DFT results

Formula & Case & Functional & Remark & Result \\
\hline
gas-phase reaction SnCl(OiPr)3 → SnCl(OiPr)2 + OiPr & - & CCSD(T)//PBE0-D3(BJ) & not checked against measurements & bond-breaking enthalpy at 298 K 332.8 kJ mol⁻¹ \\
amorphous SiO2 with 4.1 OH per nm² & reaction MoOF4 → MoOF3* + F* at a full inhibitor layer of acetic acid (bound by AcOH + OH* → C2H3O2* + H2O; 3.4 per nm²), less one molecule per cell,, 1.45 nm² cell, gas at 10 Pa & transition-state theory on HSE06-D3(BJ)//r2SCAN+rVV10 & not checked against measurements; one patch of a glass that a learned potential made; the slab has a lower form; with estimated vibrations & log10 k_fwd (k_fwd in s⁻¹, adsorbed reactant) at 400 °C 1.7 \\
Si40O70 model of amorphous SiOₓ with x = 1.75 & one H2O molecule, most stable site in a single supercell, center 2.82 Å from the nearest unperturbed host atom, shortest guest–host distance d(H–O) = 2.11 Å, static & r2SCAN+rVV10 & the glass is a bond-switching model & Bader charge q_mol of the molecule 0.00 e; maximum bond length in the molecule 0.971 angstrom; greatest distance moved by any atom of the glass 0.07 angstrom; glass strain energy 0.05 eV \\
clean (0001) face of Al2O3 in the alpha phase & C atom (bonded to 2 H, C and Ga; one of 2 alike) of intact adsorbed GaEt3, coverage = 0.73/nm2 & PBEsol ΔSCF on r2SCAN+rVV10 geometries & its lab check passed, but had no case like this; at best metastable, as a reacted form is lower & BE(C 1s) relative to E_vac of the surface prior to adsorption (single-line experimental calibration) 289.31 eV \\
amorphous In-Ga-Zn-O (In:Ga:Zn = 5:1:3) & O atom (neighbours Zn at 1.99 Å (which has 4 O), In at 2.18 Å (6 O), In at 2.20 Å (5 O), In at 2.20 Å (5 O); 2.79 Å from the defect) at an O vacancy holding one H (charge +1; as H on metal; the missing O was bonded to 3 In and 1 Zn; nearest metals Zn at 1.8 Å, In at 2.2 Å, In at 2.3 Å, In at 2.5 Å and In at 3.6 Å) & HSE06 on r2SCAN geometries & such values missed their lab check; a learned potential made the glass; the sign means little, as η is near 1 & ¹⁷O quadrupole coupling constant (C_Q) -1.59 MHz; quadrupolar asymmetry parameter η_Q 0.91 \\
amorphous-phase InGaZnO4 & O atom (bonded to 2 In, 1 Ga and 1 Zn; 3.74 Å from the defect) at an O vacancy holding two H (charge +2; as one H on metal and a hydroxyl; the missing O was bonded to 3 In and 1 Zn; nearest metals Zn at 1.7 Å, In at 2.2 Å, In at 2.3 Å, In at 2.5 Å and Zn at 3.0 Å) & r2SCAN meta-GGA & such values missed their lab check; a learned potential made the glass & ¹⁷O quadrupole coupling constant (C_Q) 1.15 MHz; quadrupolar asymmetry parameter η_Q 0.65 \\
Ge-substituted β-Ga2O3 (C2/m, Ge on Ga sites, Ge/(Ge+Ga) = 4.17 at.%, 1.6×10²¹ cm⁻³) & charge-neutral periodic doping, site bonded to 4 oxygen atoms, cell fixed to the undoped r2SCAN lattice, dopant site symmetry m, no spin-orbit interaction & HSE06 on r2SCAN geometries & not checked against measurements; another form is close in energy, and other methods may prefer it & height of the Fermi level above the conduction band bottom for rigid-band doping of the pure crystal to the same free-electron density 1.371 eV; rigid-band DOS at E_F of the host at the same n-type carrier concentration 2.2e+21 per eV per cm³ \\
gas-phase reaction SnH3(NEtMe) → SnH2(NEtMe) + H & - & a collision-limit estimate on ωB97M-V//PBE0-D3(BJ) & not checked against measurements & log10 of the upper limit to the high-pressure-limit rate constant (s⁻¹) at 200 °C -16.3; log10 of the upper limit to the high-pressure-limit rate constant (s⁻¹) at 300 °C -10.5; log10 of the upper limit to the high-pressure-limit rate constant (s⁻¹) at 400 °C -6.4 \\